DFT results

V_SiH_3 near the interface of amorphous SiO<sub>2</sub> on amorphous InGaZnO<sub>4</sub> (1.8 Å into the a-SiO<sub>2</sub> from interface 1) was studied in r2SCAN meta-GGA (remark: one site in one model; a metastable level in HSE06; includes a wider rearrangement of the stack; the same calculation in HSE06 missed its lab check), where its transition level above valence band of amorphous InGaZnO4 (+3/+2) equals 0.26 eV and its transition level above valence band of amorphous InGaZnO4 (+1/0) equals 0.31 eV.
Within TASK, N substituting for O near the a-Al<sub>2</sub>O<sub>3</sub>/a-InGaZnO<sub>4</sub> interface (1.4 Å from interface 2 in a-Al<sub>2</sub>O<sub>3</sub>, coordinated by 3 Al) (remark: one site in one model; the glass itself may hold the carrier; includes a wider rearrangement of the stack; not converged with the cell's size; an unsure charge correction; the same calculation in HSE06 missed its lab check) is found to have a transition level above valence band of amorphous InGaZnO4 (+5/+4) of 0.43 eV and a transition level above valence band of amorphous InGaZnO4 (+4/0) of 0.70 eV.